First-principles data

According to r2SCAN+rVV10, the reaction Mg-O-H* + Sn(NMe2)4 → Mg-O-Sn(NMe2)3* + HNMe2 (next cycle's ligand exchange; following O-H* + MgCp2 → O-Mg(C5H5)* + CpH and then O-Mg(C5H5)* + H2O → O-Mg(OH)* + CpH; the grafted Mg is bonded to two O and one OH of the surface) on OH-terminated α-cristobalite SiO$_{2}$(101) with 4.9 OH nm⁻² as single silanols (1.63 nm² surface cell) (remark: includes a rearrangement of the surface; the reference surface relaxed to a lower form; the starting fragment isn't quite the equation's) has a ZPE correction to the pre-reaction adsorption energy of 0.03 eV.

At the r2SCAN+rVV10 level, the reaction SiCl4(g) → SiCl3* + Cl* (dissociative adsorption; SiCl3 goes to the Si rest atom and Cl to the Si adatom) at an adatom and the nearest rest atom (bare Si and bare Si) on clean Si(111) 2×2 adatom structure (1.54 nm² surface cell) shows a ZPE correction to the pre-reaction adsorption energy of 0.01 eV and a ZPE(product) − ZPE(separated reactants) of 0.04 eV.

At the r2SCAN+rVV10 level, the reaction O-InEt2* + H2O → O-InEt(OH)* + C2H6 (co-reactant's ligand exchange; following O-H* + InEt3 → O-InEt2* + C2H6; the grafted In is bonded to two O of the surface) on a-InGaZnO$_{4}$ at a surface coverage of 6.9 OH/nm² (1.16 nm² surface cell) (remark: one patch of a glass that a learned potential made) shows a ZPE correction to the pre-reaction adsorption energy of 0.10 eV.